With r2SCAN with HSE06 band edges, we obtain for K on InGaAs2(001) (remark: this method failed a lab check: a barrier's change between two contacts on one III–V crystal; this method failed a lab check: a barrier's change between two nitrides or other such compounds on Si or Ge) a Schottky barrier Φ_n of -0.192 eV and a Schottky barrier Φ_p of 0.711 eV.

Calculations on the MnIr(110) (P4/mmm)/Ba2HfS4(110) (I4/mmm) interface with r2SCAN+rVV10 with HSE06 band edges (remark: this method failed a lab check: a barrier's change between two metals on one substrate) yield a Schottky barrier Φ_n of -0.324 eV and a Schottky barrier Φ_p of 1.95 eV.

With r2SCAN with HSE06 band edges, we obtain for the interface between Ca and BAs(110) (remark: this method failed a lab check: a barrier's change between two contacts on one III–V crystal; this method failed a lab check: a barrier's change between two nitrides or other such compounds on Si or Ge) a Schottky barrier Φ_n of 1.28 eV and a Schottky barrier Φ_p of 0.484 eV.

Calculations on the BaNb4O6(001) (P4/mmm)/MgO(100) (Fm-3m) interface with r2SCAN+rVV10 with HSE06 band edges (remark: this method failed a lab check: a barrier's change between two metals on one substrate) yield a Schottky barrier Φ_n of 3.30 eV and a Schottky barrier Φ_p of 3.39 eV.

Calculations on Ga on ZnS(001) with r2SCAN with HSE06 band edges (remark: this method failed a lab check: a barrier's change between two contacts on one III–V crystal; this method failed a lab check: a barrier's change between two nitrides or other such compounds on Si or Ge) yield a Schottky barrier Φ_n of 1.12 eV and a Schottky barrier Φ_p of 2.24 eV.

Calculations on monolayer MoSi2N4 on RhTe2 with r2SCAN+rVV10 with HSE06 band edges (remark: this method failed a lab check: a barrier's change between two contacts, against spectra) yield a Schottky barrier Φ_n of 1.43 eV and a Schottky barrier Φ_p of 0.948 eV.

With r2SCAN+rVV10 with HSE06 band edges, we obtain for the W(110) (Im-3m)/Ge(110) (Fd-3m) interface (remark: this method failed a lab check: a barrier's change between two metals on one substrate) a Schottky barrier Φ_n of 0.479 eV and a Schottky barrier Φ_p of 0.192 eV. Experimentally, W on Ge has a Schottky barrier for electrons of 0.48 eV (300 K).

With r2SCAN+rVV10 with HSE06 band edges, we obtain for Re(0001) on top of YF3(111) (β-YF3 structure) a Schottky barrier Φ_n of 4.06 eV.

Calculations on the Sb2Te(0001) (P-3m1)/SnO2(101) (P42/mnm) interface with r2SCAN+rVV10 with HSE06 band edges (remark: this method failed a lab check: a barrier's change between two metals on one substrate) yield a Schottky barrier Φ_n of 0.00716 eV and a Schottky barrier Φ_p of 2.85 eV.

Calculations on the RuO2(100) (P42/mnm)/ZnSb2O6(100) (P42/mnm) interface, lattice match 3 with r2SCAN+rVV10 with HSE06 band edges (remark: this method failed a lab check: a barrier's change between two metals on one substrate) yield a Schottky barrier Φ_n of 0.103 eV and a Schottky barrier Φ_p of 2.71 eV.

Calculations on P-3m1 NiTe2(0001) on P42/mnm SnO2(110), fit 3 with r2SCAN+rVV10 with HSE06 band edges (remark: this method failed a lab check: a barrier's change between two metals on one substrate) yield a Schottky barrier Φ_n of -0.289 eV and a Schottky barrier Φ_p of 3.14 eV.

Calculations on the Al(100) (Fm-3m)/ZnGa2O4(110) (Fd-3m) interface with r2SCAN+rVV10 with HSE06 band edges (remark: this method failed a lab check: a barrier's change between two metals on one substrate) yield a Schottky barrier Φ_n of 0.0790 eV and a Schottky barrier Φ_p of 4.34 eV.

Calculations on the ThP(100) (Fm-3m)/Ge(100) (Fd-3m) interface with r2SCAN+rVV10 with HSE06 band edges (remark: this method failed a lab check: a barrier's change between two metals on one substrate) yield a Schottky barrier Φ_n of 0.850 eV and a Schottky barrier Φ_p of -0.179 eV.

Calculations on the interface between W and Cd2SeTe(110) with r2SCAN with HSE06 band edges (remark: this method failed a lab check: a barrier's change between two contacts on one III–V crystal; this method failed a lab check: a barrier's change between two nitrides or other such compounds on Si or Ge) yield a Schottky barrier Φ_n of -0.600 eV and a Schottky barrier Φ_p of 1.70 eV.

With r2SCAN+rVV10 with HSE06 band edges, we obtain for the Ni3B(010) (Pnma)/Na2Te(110) (Fm-3m) interface, lattice match 2 (remark: this method failed a lab check: a barrier's change between two metals on one substrate) a Schottky barrier Φ_n of 0.855 eV and a Schottky barrier Φ_p of 1.86 eV.

Calculations on 1L-WSSe (Se side down) supported on Ru(10-11) with r2SCAN+rVV10 with HSE06 band edges (remark: this method failed a lab check: a barrier's change between two contacts, against spectra) yield a Schottky barrier Φ_n of 0.995 eV and a Schottky barrier Φ_p of 0.935 eV.